Computed values

r2SCAN+rVV10 predicts that a top Al atom (originally bonded to 5 F) carrying 1 HCOO (the surface has 1 F fewer) on α-AlF3(11-20) (1.39 nm² cell) has a QTAIM charge of the Al atom of 2.64 e, a total Bader charge of the ligands of -0.84 e, a displacement of the Al atom toward the vacuum of -0.04 Å, a smallest bond length linking the aluminum atom to the surface of 1.75 Å and a number of bonds still linking the Al atom to the surface of 4.

r2SCAN+rVV10 gives a top Al atom (originally bonded to 3 F and 3 O) carrying 1 NH2 (the surface has 1 F fewer) on fluorinated α-Al2O3(0001) with 10.2×10¹⁴ F/cm² (in a rebuilt form of the surface, 1.37 nm² cell) (remark: the surface has many rebuilt forms, and lower ones may exist) a QTAIM charge of the Al atom of 2.60 e, a total Bader charge of the ligands of -0.78 e, a displacement of the Al atom toward the vacuum of 0.04 Å, a smallest bond length linking the aluminum atom to the surface of 1.75 Å and a number of bonds still linking the Al atom to the surface of 5.

r2SCAN+rVV10 gives a top Al atom (originally bonded to 3 N and 3 F) carrying 3 OCH3 (the surface has 3 F fewer) on AlN(0001), with three F for every four top Al atoms (1.33 nm² cell) (remark: a state may be metastable; the polar slab has an unscreened field) a QTAIM charge of the Al atom of 2.55 e, a total Bader charge of the ligands of -2.58 e, a displacement of the Al atom toward the vacuum of 0.07 Å, a smallest bond length linking the aluminum atom to the surface of 1.97 Å and a number of bonds still linking the Al atom to the surface of 3.